DFT results

## Zr$_{2}$Nb$_{2}$Ge$_{3}$ (C2/m, #12), +0.75% biaxial strain in the (001) plane
r2SCAN+SOC results
density of states within about 0.2 eV of the Fermi level: 0.409 states/eV per atom

## ScPt$_{6}$Zn (P4/mmm, #123)
r2SCAN+SOC results
energy of formation: -0.73 eV per atom

## Ti2CoPd2Si4 (P-3m1), +0.8% uniaxial strain along [11-20]
r2SCAN+rVV10 results
volume: 15.3 Å³ per atom

## W$_{2}$Ru$_{3}$IrCo$_{2}$ (Pmm2, #25)
SevenNet-0 (machine-learned potential) results
lowest optical phonon at the zone centre (negative if imaginary): 60.02 cm⁻¹

## Cs$_{3}$GeSb$_{3}$ (Cm, #8)
GGA-PBEsol results
energy of formation: -0.36 eV per atom

## MgCdBe$_{2}$Te$_{4}$ (P3m1, #156)
N12 results
calculated band gap: 1.54 eV

## Y$_{3}$Ni$_{4}$As$_{4}$ (Immm, #71)
GGA-PBEsol results
remark: without LO-TO splitting
top optical phonon: 346 cm⁻¹

## Ti$_{3}$Te$_{4}$ (C2/m, #12), at 4.5 GPa
r²SCAN results
volume: 22.8 Å³ per atom